First-principles data

According to rev-vdW-DF2, gaseous Hf(C13H21)(C7H7) (C13H21 has SMILES CC(C)(C)c1cc[c-](C(C)(C)C)c1, C7H7 has SMILES C1=CC=C[CH-]C=C1) (from the crystal with space group P21/c, 4 formula units per primitive cell, hypothetical packing copied from the Zr analogue) has a dipole moment of 2.61 D and a mean Hf-C bond length of 2.377 Å.